DFT results

One N2 molecule in vitreous MgSiO<sub>3</sub> (most favorable site in one cell, center to nearest glass atom 2.36 Å before insertion, shortest contact after insertion 2.30 Å for N–Mg, no thermal motion) was studied in r²SCAN+rVV10 (remark: a learned potential made the glass), where its harmonic vibrational frequency of the guest's highest mode with the glass atoms frozen equals 2490 cm⁻¹, its 2nd highest harmonic frequency of the guest (host atoms fixed) equals 330 cm⁻¹, its 3rd highest harmonic frequency of the guest (host atoms fixed) equals 270 cm⁻¹, its 4th highest guest harmonic frequency in the frozen-host approximation equals 170 cm⁻¹, its 5th highest guest harmonic frequency in the frozen-host approximation equals 160 cm⁻¹ and its 6th highest guest harmonic frequency in the frozen-host approximation equals 90 cm⁻¹.
One H2O molecule in vitreous La<sub>2</sub>Si<sub>2</sub>O<sub>7</sub> (most favorable site in one cell, center to nearest glass atom 2.14 Å before insertion, shortest contact after insertion 1.52 Å for H–O, no thermal motion) was studied in r²SCAN+rVV10 (remark: a learned potential made the glass; bonds of the glass change; for the intact gas, which may also react with the glass; a lower site may be missing), where its 7th highest guest harmonic frequency in the frozen-host approximation equals 340 cm⁻¹, its 8th highest guest harmonic frequency in the frozen-host approximation equals 300 cm⁻¹ and its 9th highest guest harmonic frequency in the frozen-host approximation equals 260 cm⁻¹.